First-principles data

* Hf$_5$LaN$_4$ (C2/m): DFT (r2SCAN) mean distance from the La site to its 6 nearest neighbours 2.530 Å
* InSc$_6$LaN$_8$ (C2/m): DFT (r2SCAN) mean distance from the La site to its 6 nearest neighbours 2.417 Å
* Mo$_4$Bi$_3$LaN$_{12}$ (C2): hybrid DFT (HSE06) mean distance from the La site to its 6 nearest neighbours 2.558 Å
* V$_2$LaO$_6$ (C2/m): DFT (r2SCAN) mean distance from the La site to its 6 nearest neighbours 2.406 Å
* GaSc$_3$La$_2$N$_6$ (Pm): hybrid DFT (HSE06) mean distance from the La site to its 6 nearest neighbours 2.515 Å